{"compound": "chalcopyrite CdSiAs2", "space_group": "I-42d, #122", "system": "temperature: 300", "method": "self-consistent phonons (a learned potential corrected by r2SCAN, on DFT's structure as the potential relaxed it when warm)", "static ω_min in the supercell (SCPH, r2SCAN-corrected ML potential, T = 300 K) [cm⁻¹]": 38, "SCPH static frequency of the lowest cell-doubling phonon at 300 K with an r2SCAN-corrected MLIP [cm⁻¹]": 42, "static-limit frequency of the softest q = 0 optical phonon at 300 K from SCPH with a machine-learned force field corrected to r²SCAN [cm⁻¹]": 49, "SCPH static frequency of the lowest Γ-point optical mode (if polar) at 300 K with an r2SCAN-corrected MLIP [cm⁻¹]": 49, "SCPH anharmonicity parameter σ at T = 300 K with an interatomic potential corrected to the r2SCAN level": 0.2, "mean atomic volume at 300 K by SCPH with an r²SCAN-corrected machine-learned force field [Å³ per atom]": 24.12}
{"compound": "Ti3SiC2", "space_group": "P63/mmc", "method": "anisotropic Eliashberg theory in r2SCAN", "Tc (anisotropic Eliashberg, r2SCAN) [K]": 0.7}
{"compound": "chalcopyrite ZnGeN2", "system": "temperature: 300, mass of: N, mass: 3.0", "method": "Boltzmann equation in the hybrid HSE06, with N's mass set to 3", "direction-averaged lattice thermal conductivity κ_lat at 300 K from the HSE06 phonon BTE with one element's atomic mass altered [W/mK]": 80.56, "phonon thermal conductivity κph in the best heat-conducting direction at 300 K from HSE06 Boltzmann transport, with the mass of one atomic species altered [W/mK]": 88.99, "smallest principal value of the HSE06 BTE lattice thermal conductivity tensor at 300 K with the mass of one element artificially altered [W/mK]": 76.34, "κL,max/κL,min at 300 K (HSE06 phonon BTE, mass of one element altered)": 1.17, "mean lattice thermal conductivity κl at 300 K from HSE06 Boltzmann transport, with all elements monoisotopic and one assigned a different mass [W/mK]": 99.01, "mean relative phonon linewidth at 300 K (BTE, HSE06, one element's mass changed) [%]": 0.33}
{"compound": "Ta8WOsSb2", "space_group": "P4mm", "method": "r2SCAN+rVV10", "formation enthalpy [eV per atom]": -0.13}
{"compound": "Ta2VO6", "space_group": "P42/mnm", "system": "temperature: 300, grain: 50", "method": "r2SCAN+U", "4-phonon to total scattering rate ratio τ_4ph⁻¹/τ_tot⁻¹ for heat-carrying modes (phonon BTE, r2SCAN+U, 300 K) [%]": 10.8, "Λ50 (r2SCAN+U phonon BTE, 300 K) [nm]": 43.2, "ratio of polycrystalline (50 nm grains) to single-crystal lattice thermal conductivity at 300 K in r2SCAN+U [%]": 54}
{"compound": "LaMgZnNbN4", "space_group": "Cc", "method": "HSE06", "calculated Eg [eV]": 2.47}
{"compound": "InRh3S6", "space_group": "I41/amd", "method": "r2SCAN+rVV10", "incompressibility [GPa]": 93}
{"compound": "NbRe5Te8 (niobium rhenium telluride)", "space_group": "P1, #1", "system": "(100) facet", "method": "r2SCAN+rVV10", "remark": "may be polar", "surface formation energy [J/m2]": 0.40}
{"compound": "HfTiN2 (hafnium titanium nitride)", "space_group": "R-3m, #166", "method": "r2SCAN", "V/N [Å³ per atom]": 10.6}
{"compound": "MnFeCoSi (manganese iron cobalt silicide)", "space_group": "P42/mmc, #131", "method": "r2SCAN", "formation enthalpy [eV per atom]": -0.31}
{"compound": "CuPtCl4 (copper platinum chloride)", "space_group": "Pbam, #55", "method": "r2SCAN+rVV10", "V/N [Å³ per atom]": 22.7}
{"compound": "La12Cu6O25 (lanthanum copper oxide)", "space_group": "C2, #5", "method": "r2SCAN+U", "V/N [Å³ per atom]": 13.4}
{"compound": "HfTi4N5", "space_group": "I4/m", "method": "r2SCAN", "incompressibility [GPa]": 285}
{"compound": "MnGeO4", "space_group": "Cmmm, #65", "system": "(130) facet", "method": "r2SCAN+U", "surface formation energy [J/m2]": 1.38}
{"compound": "Be2LiBO4", "space_group": "Pc, #7", "method": "r2SCAN", "ρ [g/cm3]": 2.97, "cohesive energy (E_coh) [eV per atom]": 6.07}
{"compound": "TlBa2PbO6 (thallium barium lead oxide)", "space_group": "C2/m, #12", "method": "r2SCAN+rVV10", "V/N [Å³ per atom]": 15.6}